According to r²SCAN+rVV10, vacancy-compensated Mg-doped ZrO$_2$ in the antipolar Pbca structure, 6.25% Mg on cation sites, 3.12% V_O on O sites (in-plane lattice fixed to the polar phase's (001) plane at +2% biaxial strain, most stable orientation of this phase, one Zr$_{30}$Mg$_2$O$_{62}$ special quasirandom structure) has a mean Bader charge of Mg of 1.77 e, a mean Bader charge of Zr of 2.68 e and a mean Bader charge of O of -1.35 e.

At the r²SCAN+rVV10 level, polar Pca2₁ HfO$_2$ with cation-site fractions of 6.25% Mg and 6.25% W (σ = 0, single SQS configuration, Hf$_{28}$Mg$_2$W$_2$O$_{64}$) shows a mean Bader charge of Mg of 1.77 e, a mean Bader charge of Hf of 2.73 e, a mean Bader charge of W of 3.14 e and a mean Bader charge of O of -1.35 e.